Q: What does r2SCAN+rVV10 give for one Kr atom in LaAlO3 in the amorphous state (static structure, most stable location in one simulation box, center-to-nearest-atom distance in undisturbed glass: 2.52 Å, shortest contact: Kr···O 2.76 Å) (remark: a learned potential made the glass)?
A: The Kr Bader charge is 0.00 e, the max. atomic displ. (host atoms) is 0.35 angstrom and the ΔE_strain of the amorphous host is 0.51 eV.